1. trigonal Hg3O6S (No. 144): HSE computed energy band gap 2.06 eV
2. triclinic U2Tl7NaO10 (No. 1): r²SCANh volume per atom 19.4 Å3/atom
3. rhombohedral Sr3Na2O4 (No. 166): r²SCAN+rVV10 computed energy band gap 3.78 eV
4. Ag8MgAl7O16 (R-3m), (01-12) surface, slab: large: BEEF-vdW, on RPBE's structures energy of adsorption Ead of oxygen at the BEEF-vdW level 2.97 eV, BEEF-vdW adsorption energy of OOH 3.93 eV, BEEF-vdW adsorption energy difference E_ads(O) − E_ads(OOH) -0.96 eV
5. trigonal BeCaO2 (No. 152): HSE computed energy band gap 6.88 eV
6. monoclinic TiHgO3 (No. 14): r²SCAN crystal density 7.18 g/cc, E_compound − E_competing phases 64 meV/atom, cohesion energy 4.83 eV/atom
7. cubic TiO2 (No. 227): r²SCAN bulk modulus B 118 GPa [observed: TiO2 (rutile, P42/mnm): bulk modulus 216 GPa (298 K)]
8. triclinic FeNi19O20 (No. 2), V_Ni⁰ defect: r²SCAN+U net moment change per monovacancy (ΔM_vac) 0.00 Bohr magnetons